monoclinic In2Al2N3P (space group Pm, #6), C dopant on a N site (C_N) (site 1 of 3), on 1 of 12 sublattice sites / PBEsol / ΔE_sub 2.00 eV
Hf2PtPb (space group P4/mmm) / PBEsol / electronic DOS in a window of about ±0.4 eV centered on the Fermi energy 0.834 states/eV per atom / G_Hill 35.10 GPa / Hill Young's modulus EH 97.36 GPa / mixing energy relative to Hf3Pb and Pt3Pb in the Pm-3m structure -314.4 meV per atom / ν (Hill average) 0.387 / speed of sound (longitudinal, polycrystalline) 3.431 km/s
L12 Ni3Fe, Bi dopant on a Ni site (Bi_Ni), on 1 of 24 sublattice sites / PBEsol / ΔE_sub 2.28 eV
orthorhombic SrPd2Al(010) surface (space group Pmmn, #59), 13.7 Å thick film / r2SCAN (remark: doubtful) / electronic DOS in a window of about ±0.2 eV centered on the Fermi energy 0.358 states/eV per atom
Ta4Pd (space group P-1) / PBEsol / electronic DOS in a window of about ±0.4 eV centered on the Fermi energy 0.850 states/eV per atom / G_Hill 67.63 GPa / Hill Young's modulus EH 183.4 GPa / ν (Hill average) 0.355 / speed of sound (longitudinal, polycrystalline) 4.325 km/s / transverse wave speed cT in a polycrystalline solid 2.048 km/s
monoclinic TaSn3SSe7 (space group Pm, #6), neutral Se vacancy (V_Se) (site 3 of 7), cell size N_atoms = 24 / r²SCAN+D3(BJ)-ATM / electronic DOS in a window of about ±0.4 eV centered on the Fermi energy 0.310 states/eV per atom
hexagonal Nb3AsTe3 (space group P63/m, #176), Pb dopant on an As site (Pb_As), on 1 of 6 sublattice sites / r2SCAN / electronic DOS in a window of about ±0.4 eV centered on the Fermi energy 0.428 states/eV per atom
monoclinic Ba3AuAg3(100) surface (space group C2/m, #12), 11.2 Å thick film / PBEsol / work function φ 2.45 eV